First-principles data

crystal & symmetry & method & result \\
\hline
MgZrTi2N & P4/mmm & r2SCAN meta-GGA & imaginary part of the dielectric constant due to interband transitions at 0.5 eV 36; imaginary part of the dielectric constant due to interband transitions at 0.75 eV 29; imaginary part of the dielectric constant due to interband transitions at 1 eV 31; imaginary part of the dielectric constant due to interband transitions at 1.25 eV 25; imaginary part of the dielectric constant due to interband transitions at 1.5 eV 23; imaginary part of the dielectric constant due to interband transitions at 2 eV 18 \\
NaSn5 & P-421m & r2SCAN meta-GGA & average QTAIM atomic volume of Na 10.6 Å³; average QTAIM atomic volume of Sn 33.9 Å³ \\
FrMnF$_{4}$·2H$_{2}$O & C2/c & r2SCAN+U & EFG V$_{zz}$ (O) -13.7 ×10²¹ V/m²; O-site field-gradient asymmetry parameter 0.73; O quadrupolar coupling magnitude 8.48 MHz; position of the highest-frequency peak in the oxygen NQR spectrum 2.34 MHz \\
Y$_{6}$PtZn$_{5}$ & Cmmm & r2SCAN meta-GGA & imaginary part of the dielectric constant due to interband transitions at 0.5 eV 44; imaginary part of the dielectric constant due to interband transitions at 0.75 eV 32; imaginary part of the dielectric constant due to interband transitions at 1 eV 27; imaginary part of the dielectric constant due to interband transitions at 1.25 eV 22; imaginary part of the dielectric constant due to interband transitions at 1.5 eV 18; imaginary part of the dielectric constant due to interband transitions at 2 eV 15 \\